{"compound": "Al-terminated θ-CuAl2(110) / 4 atomic planes of Mo2N (fcc metal with ordered N in half of its octahedral holes)(001) / Al-terminated θ-CuAl2(110) junction", "system": "stack listed bottom to top, 5:6:5 surface unit cells, maximum strain 3.2%, twist between close-packed rows of successive crystals 16° then 16°", "method": "DFT-PBEsol", "remark": "the same calculation in r2SCAN missed its lab check; an idealized interface; a lower structure may exist", "work of adhesion of the top CuAl2 on Mo2N [J/m^2]": 2.35}
{"compound": "the rock-salt TaC(001) / bcc W(110) junction", "system": "listed from the bottom up, matched at 5:7 surface cells, strained by up to 0.3%, each crystal's close-packed rows turned from the last one's by 9°", "method": "DFT (r2SCAN)", "remark": "this method missed its lab check; an idealized interface", "Wad (W on TaC) [J/m^2]": 3.44}
{"compound": "coincidence interface of Ru(0001) with Al-terminated α-Al2O3(0001)", "system": "domain-matched at 3:1 surface unit cells, 30° twist, Al2O3 carrying strains of -1.6% and -1.6%", "method": "DFT-PBEsol", "remark": "the same calculation in r2SCAN missed its lab check; an idealized interface", "work of adhesion per unit area [J/m^2]": 1.58}
{"compound": "coincidence interface of Cu(111) with Ta-terminated WC-type TaN(0001)", "system": "domain-matched at 4:3 surface unit cells, 30° twist, TaN carrying strains of -0.6% and -0.6%", "method": "RPBE", "remark": "the same calculation in r2SCAN missed its lab check; an idealized interface", "work of adhesion per unit area [J/m^2]": 3.15}
{"compound": "W/TiN/W trilayer of bcc W(110) and N-terminated rock-salt TiN(111), 11 atomic planes thick", "system": "listed bottom to top, 10:9:10 surface-cell match, strain ≤ 1.3%, close-packed rows parallel", "method": "DFT-PBEsol", "remark": "the same calculation in r2SCAN missed its lab check; an idealized interface", "interfacial adhesion energy of the top W on TiN [J/m^2]": 5.39}
{"compound": "the bcc Mo(110) / 3 atomic planes of Ta-terminated rock-salt TaN(111) / fcc Cu(111) junction", "system": "listed from the bottom up, matched at 10:9:12 surface cells, strained by up to 3.8%, each crystal's close-packed rows turned from the last one's by 0° then 29°", "method": "DFT (r2SCAN)", "remark": "this method missed its lab check; an idealized interface", "ideal work of adhesion between the TaN layer and the molybdenum below it [J/m^2]": 6.01, "interfacial adhesion energy of the top Cu on TaN [J/m^2]": 3.96}
{"compound": "the hcp Ru(0001) / 7 atomic planes of Ta-terminated rock-salt TaN(111) / hcp Ru(0001) junction", "system": "listed from the bottom up, matched at 4:3:4 surface cells, strained by up to 0.3%, each crystal's close-packed rows turned from the last one's by 30° then 30°", "method": "DFT (r2SCAN)", "remark": "this method missed its lab check; an idealized interface", "interfacial adhesion energy of the top Ru on TaN [J/m^2]": 5.86}
{"compound": "contact between (111)-oriented fcc Rh and (110)-oriented Os2Al3-type Ru2Al3", "system": "sequence from the lowest layer up, 15:3 near-coincidence of surface cells, strains within 1.5%, 25° rotation between one crystal's close-packed rows and the next's", "method": "RPBE", "remark": "the same calculation in r2SCAN missed its lab check; an idealized interface", "W_adh, Ru2Al3 on Rh [J/m^2]": 3.29}
{"compound": "Mo2N (fcc metal with ordered N in half of its octahedral holes)(001) / hcp Ru(0001) junction", "system": "sequence from the lowest layer up, 6:17 near-coincidence of surface cells, strains within 1.8%, 4° rotation between one crystal's close-packed rows and the next's", "method": "RPBE", "remark": "the same calculation in r2SCAN missed its lab check; an idealized interface", "Wad (Ru on Mo2N) [J/m^2]": 2.87}
{"compound": "coincidence interface of Si-terminated CoSi2(111) with Ru(0001)", "system": "coincidence lattice with 7:13 surface cells, θ = 5.2°, ε(Ru) = 2%, 2%", "method": "r2SCAN+rVV10", "remark": "the same calculation in r2SCAN missed its lab check; an idealized interface", "work of adhesion per unit area [J/m^2]": 4.47}
{"compound": "coincidence interface of Si-terminated CoSi2(111) with Ti(0001)", "system": "coincidence lattice with 7:12 surface cells, θ = 10.9°, ε(Ti) = -2.2%, -2.2%", "method": "DFT-PBEsol", "remark": "the same calculation in r2SCAN missed its lab check; an idealized interface; the partner has distorted; the interface was relaxed in a higher electronic state; its electronic or magnetic state is unsure", "work of adhesion per unit area [J/m^2]": 4.35}
{"compound": "rock-salt TiN(001) barrier layer of 4 atomic planes between fcc Al(111) leads", "system": "bottom layer first, surface-cell ratio 12:10:12, strain ≤ 3.7%, close-packed directions parallel, both leads aligned", "method": "DFT-PBEsol", "remark": "the same calculation in r2SCAN missed its lab check; an idealized interface", "interfacial adhesion energy of the top Al on TiN [J/m^2]": 1.26}
{"compound": "the bcc Mo(110) / Zr-terminated CrB-type ZrSi(010) junction", "system": "listed from the bottom up, matched at 12:6 surface cells, strained by up to 1.7%, close-packed rows parallel", "method": "RPBE", "remark": "the same calculation in r2SCAN missed its lab check; an idealized interface", "W_adh, ZrSi on Mo [J/m^2]": 2.83}
{"compound": "fcc Cu(111) / bcc W(110) junction", "system": "sequence from the lowest layer up, 9:7 near-coincidence of surface cells, strains within 1.3%, 7° rotation between one crystal's close-packed rows and the next's", "method": "RPBE", "remark": "the same calculation in r2SCAN missed its lab check; an idealized interface", "Wad (W on Cu) [J/m^2]": 3.10}
{"compound": "Ir(111) under a methylated silica monolayer that faces it with 4 hydroxyl groups per Si8O12 cell", "system": "model of a low-dielectric-constant material", "method": "r2SCAN+rVV10", "remark": "not checked against measurements; an idealized interface", "work of adhesion per unit area [J/m^2]": 0.348}
{"compound": "hcp Ru(0001)/fcc Rh(111) interface", "system": "listed from the bottom up, strained by up to 0.3%, each crystal's close-packed rows turned from the last one's by 22°", "method": "DFT-PBEsol", "remark": "the same calculation in r2SCAN missed its lab check; an idealized interface", "Wad (Rh on Ru) [J/m^2]": 4.89}
{"compound": "Al-terminated θ-CuAl2(110) / CsCl-type RhAl(110) junction", "system": "sequence from the lowest layer up, 5:8 near-coincidence of surface cells, strains within 0.4%, 22° rotation between one crystal's close-packed rows and the next's", "method": "DFT-PBEsol", "remark": "the same calculation in r2SCAN missed its lab check; an idealized interface", "W_adh for CuAl2 (bottom)/RhAl (top) [J/m^2]": 2.51}
{"compound": "coincidence interface of Pnma NiSi(010) with Ta-terminated WC-type TaN(0001)", "system": "domain-matched at 5:19 surface unit cells, 7.4° twist, TaN carrying strains of 3.5% and -3%", "method": "RPBE", "remark": "the same calculation in r2SCAN missed its lab check; an idealized interface; the partner is strained, as a thick film wouldn't be; a lower structure may exist", "work of adhesion per unit area [J/m^2]": 3.87, "work of separation with each face keeping its interfacial atoms [J/m^2]": 3.90}
{"compound": "the bcc W(110) / CsCl-type IrAl(110) junction", "system": "listed from the bottom up, matched at 4:2 surface cells, strained by up to 2.9%, close-packed rows parallel", "method": "DFT (r2SCAN)", "remark": "this method missed its lab check; an idealized interface", "W_adh, IrAl on W [J/m^2]": 5.12}
{"compound": "the fcc Cu(111) / Zr-terminated P6/mmm Zr4Al3(10-10) junction", "system": "listed from the bottom up, matched at 15:3 surface cells, strained by up to 2.5%, each crystal's close-packed rows turned from the last one's by 16°", "method": "DFT (r2SCAN)", "remark": "this method missed its lab check; an idealized interface", "W_adh, Zr4Al3 on Cu [J/m^2]": 2.89}
{"compound": "junction of two (111)-oriented face-centered cubic iridium crystals separated by 7 atomic planes of (110)-oriented body-centered cubic tantalum", "system": "bottom/middle/top, surface cell ratio 6:5:6, ε_max = 0.9%, in-plane rotation of close-packed rows between adjacent crystals 19° (lower interface), 19° (upper interface), twin-related leads", "method": "RPBE", "remark": "the same calculation in r2SCAN missed its lab check; an idealized interface", "adhesion energy between the tantalum layer and the upper iridium [J/m^2]": 4.86}
{"compound": "coincidence interface of Ru(0001) with N-terminated TiN(111)", "system": "domain-matched at 16:13 surface unit cells, 13.9° twist, TiN carrying strains of 0.3% and 0.3%", "method": "RPBE", "remark": "the same calculation in r2SCAN missed its lab check; an idealized interface", "work of adhesion per unit area [J/m^2]": 1.86}
{"compound": "W/Ta(2 ML)/W heterostructure with all layers bcc (110)", "system": "layers bottom-up, max. strain 2.7%, close-packed directions parallel", "method": "RPBE", "remark": "the same calculation in r2SCAN missed its lab check; an idealized interface", "adhesion energy between the tantalum layer and the upper tungsten [J/m^2]": 5.68}
{"compound": "hcp Ru(0001) / Al3-terminated C15 Al2Ca(111) junction", "system": "stack given from the bottom up, 4/1 in-plane cell matching, maximum strain 2.2%, parallel close-packed rows", "method": "DFT (r2SCAN)", "remark": "this method missed its lab check; an idealized interface", "W_adh, Al2Ca on Ru [J/m^2]": 4.44}